formula & symmetry & case & method & result \\
\hline
MgMnO2 & R-3m & temperature: 300, grain: 20 & r2SCAN+U & Γ_4ph/Γ_total of heat-carrying phonons at 300 K (r2SCAN+U, BTE) 9.3 %; Λ_50 (r2SCAN+U phonon BTE, 300 K) 24.6 nm \\
beryllium nickel oxide (BeNiO₂) & P3m1 & temperature: 300, grain: 20 & r2SCAN+U & Γ_4ph/Γ_total of heat-carrying phonons at 300 K (r2SCAN+U, BTE) 7.5 %; Λ_50 (r2SCAN+U phonon BTE, 300 K) 20.8 nm \\
nickel gallium aluminum oxide (NiGaAlO₄) & P4₁22 & - & r2SCAN+U+rVV10 & Γ_4ph/Γ_total of heat-carrying phonons at 300 K (r2SCAN+U, BTE) 2.0 %; Λ_50 (r2SCAN+U phonon BTE, 300 K) 283.4 nm \\
orthorhombic CuTa2O6 & Pmmm & temperature: 300 & r2SCAN+U & Γ_4ph/Γ_total of heat-carrying phonons at 300 K (r2SCAN+U, BTE) 8.4 %; Λ_50 (r2SCAN+U phonon BTE, 300 K) 26.7 nm \\
platinum vanadium oxide (Pt₂VO₆) & C2/m & temperature: 300, grain: 50 & r2SCAN+U & Γ_4ph/Γ_total of heat-carrying phonons at 300 K (r2SCAN+U, BTE) 2.6 %; Λ_50 (r2SCAN+U phonon BTE, 300 K) 197.7 nm; normalised phonon thermal conductivity κ_ph/κ_ph,bulk at grain size d = 50 nm and T = 300 K (r2SCAN+U) 26 % \\
Mn2TiO6 & P-31m & temperature: 300 & r2SCAN+U & Γ_4ph/Γ_total of heat-carrying phonons at 300 K (r2SCAN+U, BTE) 5.0 %; Λ_50 (r2SCAN+U phonon BTE, 300 K) 36.2 nm \\
BiMn2O5 & Pbam & temperature: 300 & r2SCAN+U & Γ_4ph/Γ_total of heat-carrying phonons at 300 K (r2SCAN+U, BTE) 6.5 %; Λ_50 (r2SCAN+U phonon BTE, 300 K) 49.7 nm \\
cadmium iron fluoride (CdFe₂F₆) & P4₂/mnm & temperature: 300, grain: 50 & r2SCAN+U & Γ_4ph/Γ_total of heat-carrying phonons at 300 K (r2SCAN+U, BTE) 19.1 %; Λ_50 (r2SCAN+U phonon BTE, 300 K) 11.0 nm; normalised phonon thermal conductivity κ_ph/κ_ph,bulk at grain size d = 50 nm and T = 300 K (r2SCAN+U) 75 % \\
WOF₂ & I4/m & temperature: 300 & r2SCAN+U & Γ_4ph/Γ_total of heat-carrying phonons at 300 K (r2SCAN+U, BTE) 13.2 %; Λ_50 (r2SCAN+U phonon BTE, 300 K) 17.3 nm \\
nickel metasilicate & R3̄ & temperature: 300 & r2SCAN+U & Γ_4ph/Γ_total of heat-carrying phonons at 300 K (r2SCAN+U, BTE) 3.0 %; Λ_50 (r2SCAN+U phonon BTE, 300 K) 72.2 nm \\
Ta2VO6 & P42/mnm & temperature: 300 & r2SCAN+U & Γ_4ph/Γ_total of heat-carrying phonons at 300 K (r2SCAN+U, BTE) 12.0 %; Λ_50 (r2SCAN+U phonon BTE, 300 K) 43.2 nm \\
rubidium nickel oxide (RbNiO₂) & C2/m & temperature: 300 & r2SCAN+U & Γ_4ph/Γ_total of heat-carrying phonons at 300 K (r2SCAN+U, BTE) 17.3 %; Λ_50 (r2SCAN+U phonon BTE, 300 K) 8.5 nm \\